Calculated properties

cubic F12 Fe3 Mg1 Na4 (space group Im3̄m) by PBE+U -> formation energy per atom -2.9 eV atom⁻¹
trigonal C4 Ti3 Zr3 (space group P3m1) by PBEsol -> formation energy per atom -0.7 eV atom⁻¹
rhombohedral Ga1 O6 Ti3 (space group R3) by PBE (remark: doubtful: it includes the strain energy of another functional's geometry) -> formation energy per atom -2.7 eV atom⁻¹
tetragonal Al7 Cu2 Ru5 (space group P4/mmm) by PBEsol -> formation energy per atom -0.6 eV atom⁻¹
orthorhombic Hg1 Pb1 Te3 Zn1 (space group Imm2) by r2SCAN -> formation energy per atom -0.3 eV atom⁻¹
Cd1 S6 Sb2 Sn1, free-standing 2D crystal by PET-MAD-S 1.6 (machine-learned potential) -> formation energy per atom -0.2 eV atom⁻¹
orthorhombic C1 Mn1 O2 Sr1 (space group Pmmm) by r2SCAN (remark: doubtful: it includes the strain energy of another functional's geometry) -> formation energy per atom -1.2 eV atom⁻¹
tetragonal Ga1 Ge1 Sb1 Te4 (space group I4̄m2) by LDA -> formation energy per atom 0.0 eV atom⁻¹
In2B3P5 (space group Imm2) by PBE+D3 -> formation energy per atom -0.1 eV atom⁻¹
rhombohedral Al1 As1 Ga1 Sb1 (space group R3m) by PBE+D4 -> formation energy per atom -0.2 eV atom⁻¹
RbCaBr2I (space group Pmma) by PBEsol+D3(BJ) -> formation energy per atom -2.1 eV atom⁻¹
B3Al3PSb5 (space group P3m1) by LDA -> formation energy per atom 0.2 eV atom⁻¹